Computed values

When the wurtzite-derived Mg$_2$SbN$_3$(010) surface is calculated with r2SCAN, the surface energy σ is 1.53 J m⁻².

When Y$_6$CoBi$_2$ (Imm2) is calculated with r2SCAN, the shear modulus is 34 GPa and the Young's modulus of elasticity is 84 GPa.

We ran r²SCAN+rVV10 on Rb$_3$Au$_3$Bi$_2$ (R$\bar{3}$m) and found that its shear modulus is 9 GPa and its Young's modulus of elasticity is 25 GPa.

When Sc$_6$Se$_2$S (P2$_1$/c) is calculated with r²SCAN+rVV10, the calculated E$_{gap}$ is 0.00 eV.

We ran r²SCAN+rVV10 on In2TiO5 (Pnma) and found that its volume per atom is 11.8 A^3/atom.

When LiTi$_7$Al$_{24}$ (P4/mmm) is calculated with r2SCAN, the shear modulus is 90 GPa and the Young's modulus of elasticity is 211 GPa.

When Y$_3$Ni$_3$Cu (Cmcm) is calculated with r2SCAN, the formation energy from the elements is -0.35 eV per atom.

We ran r2SCAN on the AcGaN(11$\bar{2}$0) surface (R$\bar{3}$m) and found that its surface energy σ is 0.95 J m⁻².